{"compound": "bare Ru(0001)", "system": "surface Ru atom (bonded to H and 9 Ru; level with the adsorbate-free surface's top heavy atom; one of 3 alike) beside reacted HCl (split into Cl (on Ru) and H (on Ru)), coverage 0.99 per nm²", "method": "r²SCAN ΔSCF on r²SCAN+rVV10 geometries", "remark": "other products may be lower", "Ru 3d5/2 XPS peak position on a Fermi-referenced binding-energy scale calibrated with one measured line [eV]": 279.68, "XPS chemical shift of Ru 3d5/2 from the substrate component [eV]": -0.31, "initial-state term of ΔE_B(Ru 3d5/2) relative to the substrate line [eV]": -0.24, "final-state (screening) contribution to the Ru 3d5/2 binding energy shift from the substrate line [eV]": -0.07}